DFT results

hexagonal Ti<sub>6</sub>MnP<sub>2</sub> in P-62m
functional: DFT-PBEsol
formation energy per atom: -0.80 eV/atom

tetragonal strontium titanium trioxide, Ba substitutional on Ti, 1 in 8
functional: DFT-HSE06
substitutional energy: 11.67 eV

monoclinic VSnS<sub>2</sub>Se<sub>2</sub> in Cm, Sb substitutional on Se (next to 1 Sn and 2 V), 1 in 12
functional: r²SCAN+D3(BJ)
DOS within ~0.4 eV of E<sub>F</sub>: 0.346 states/eV per atom
spin polarisation in the vicinity of the Fermi level: 60.12 %
M<sub>tot</sub> per cell: 8.922 Bohr magnetons
largest atomic spin magnetic moment: 1.675 Bohr magnetons

tetragonal YNbSi (100) in P4/nmm, 7.9 Å film
functional: DFT-r2SCAN
DOS within ~0.2 eV of E<sub>F</sub>: 0.861 states/eV per atom

monoclinic MgCd<sub>2</sub>Zn<sub>4</sub>S<sub>7</sub> in Cm, neutral S vacancy defect (site 3 of 7), 28-atom cell, from the pure elements
functional: DFT-r2SCAN
ΔE<sub>f</sub>: 3.15 eV

orthorhombic Y<sub>5</sub>Ir<sub>2</sub>In<sub>4</sub> in Pbam, neutral In vacancy defect (13-fold site), 44-atom cell
functional: DFT-r2SCAN
DOS within ~0.4 eV of E<sub>F</sub>: 0.545 states/eV per atom

hexagonal CaHgO<sub>2</sub> (11-20) in P6<sub>3</sub>/mmc, 7.1 Å film
functional: HISS
calculated E<sub>g</sub> (direct): 4.525 eV

Fe4CoPt2Ni in P4mm, (110) surface, 7.5 Å film
functional: DFT-PBEsol
DOS within ~0.2 eV of E<sub>F</sub>: 0.998 states/eV per atom
spin polarisation in the vicinity of the Fermi level: -53.74 %
largest atomic spin magnetic moment: 3.157 Bohr magnetons

WMoS<sub>2</sub>Te<sub>2</sub>, neutral S vacancy defect (next to 2 Mo and 1 W) in a sheet, 36-atom cell
functional: HSE12s
remark: doubtful
CBM depth below vacuum: 3.48 eV

orthorhombic KU<sub>2</sub>Se<sub>6</sub> in Immm, Ta substitutional on U, 25% Ta
functional: HISS
M<sub>tot</sub> per cell: 6.32 Bohr magnetons
largest atomic spin magnetic moment: 1.959 Bohr magnetons

rhombohedral MnFeBr<sub>4</sub> in R-3m, S substitutional on Br (next to 3 Mn), 1 in 16
functional: r²SCAN+rVV10
remark: doubtful: the cells may be in different spin or electronic states, so their differences needn't come from the stated change
substitutional energy: 1.22 eV

CsCl-type TiRu, Mn substitutional on Ru, 1 in 16
functional: DFT-PBEsol
remark: doubtful: the average over energy may be far from the value at the Fermi level itself, and can even change the other way
DOS within ~0.4 eV of E<sub>F</sub>: 0.290 states/eV per atom